Simulation summary

r2SCAN predicts that H diffusion along the coincidence interface of Mo(110) with bcc Ta(110) (matched at 9:8 surface cells, rotated by 19.5°, Ta strained by 1.1% and 1.1%) (remark: this method missed its lab check; an idealized interface; the defect probably lies lower away from the interface; an atom of the conductor has entered the other material) has an interstitial H E_m ∥ [-111] of 0.32 eV and an interstitial H E_m ∥ [1-12] of 0.32 eV.